We ran WC on BaLaHf<sub>2</sub>O<sub>5</sub> (space group P4/mmm, #123) and found that its average DOS within approximately ±0.2 eV of the Fermi level is 0.198 states/eV per atom.